Computed values

Ba2NiTeO6 (space group R-3m, no. 166) / r2SCAN+U / maximum local magnetic moment: 1.68 μ_B / magnetic polarization J: 0.00 T / energy of the lowest non-ferromagnetic order relative to the ferromagnetic state: -13 meV per magnetic atom
Ca2NiCoN2 (space group P42/mnm, no. 136) / r²SCAN / maximum local magnetic moment: 1.22 μ_B / magnetic polarization J: 0.13 T / absolute DOS spin polarization at EF: 99 % / energy of the lowest non-ferromagnetic order relative to the ferromagnetic state: 16.6 meV per magnetic atom